Calculated properties

Compound & Space group & Method & Remark & Formation energy [eV/atom] \\
\hline
CaAsH & P2$_{1}$/m & RPA@r2SCAN & - & -0.74 \\
Mg$_{5}$SSe$_{4}$ & I4/mmm & PBEsol & - & -1.30 \\
InScGaN$_{3}$ & P2/m & HSE06 & - & -0.55 \\
WSi5C6 & P3m1 & PET-OMAD-S (machine-learned potential) & - & -0.08 \\
VNb$_{2}$TaC$_{4}$ & P3m1 & WC & doubtful: it includes the strain energy of another functional's geometry & -0.14 \\
Sc$_{4}$Si$_{3}$GeO$_{14}$ & Pm & PBEsol & - & -3.02 \\
GaNiZnBa & R3m & MACE-MPA-0 (machine-learned potential) & - & -0.29 \\
NbTa$_{3}$AsSb$_{3}$ & Cm & PBEsol & - & -0.19 \\
IrSrKH$_{6}$ & F$\bar{4}$3m & r²SCAN & - & -0.64 \\
Pb$_{3}$CdS$_{3}$Se & R3m & PBEsol & - & -0.38 \\
Sc10CuAu & I4/mmm & PBEsol & - & -0.13 \\
K3RbMg4Bi4 & I4mm & HSE06 & - & -0.58 \\
NbHf$_{3}$CN$_{3}$ & P3m1 & HSE06 & doubtful: it includes the strain energy of another functional's geometry & -1.38 \\
InCdPTe & R3m & LDA & - & -0.22 \\
Ga$_{2}$MgS$_{3}$Se & P1 & LDA & - & -0.98 \\
CuPdScY & F$\bar{4}$3m & r2SCAN+D3(BJ)-ATM & - & -0.56 \\
Al$_{4}$CdZn$_{3}$As$_{4}$O$_{4}$ & P1 & r2SCAN+rVV10 & - & -1.14 \\
Al$_{3}$Cu$_{2}$AuZrSc$_{2}$ & Amm2 & vdW-DF3-opt2 & - & -0.54 \\
HgSbP & Cm & r2SCAN-L & doubtful: it includes the strain energy of another functional's geometry & 0.09 \\
Au$_{3}$Hf & I4/mmm & MACE-MPA-0 (machine-learned potential) & - & -0.41 \\
RhCuMo$_{2}$ & Pmm2 & vdW-DF2 & doubtful: it includes the strain energy of another functional's geometry & 0.16 \\
BiPS2I2 & Pm & PET-OMat-S+D3(BJ) (machine-learned potential) & - & -0.40 \\
AgRhPt2Al4 & P4mm & PBEsol & - & -0.76 \\
CuZnV$_{3}$ & I4mm & r2SCAN+SOC & - & -0.01 \\
AlCuI$_{4}$ & I$\bar{4}$ & PET-OMat-S+D3(BJ) (machine-learned potential) & - & -0.76 \\
GaIn$_{4}$BP$_{6}$ & C222 & SOGGA11 & doubtful: it includes the strain energy of another functional's geometry & -0.12 \\
Ba2Ag2SeTeH2 & P4mm & SCAN & doubtful: it includes the strain energy of another functional's geometry & -0.89 \\
ZnMg$_{6}$O$_{7}$ & Immm & vdW-DF-C09 & doubtful: it includes the strain energy of another functional's geometry & -2.89 \\
Zn2Ge2P3Sb & C2 & MS1 & doubtful: it includes the strain energy of another functional's geometry & -0.12 \\
InCuAg$_{2}$ & P4/mmm & vdW-DF-cx & - & 0.05 \\
ZrTi2Te6 & P-31m & rev-vdW-DF2 & - & -0.88 \\
ZnAg$_{2}$SiSe$_{2}$S$_{2}$ & Pc & PBEsol & - & -0.42 \\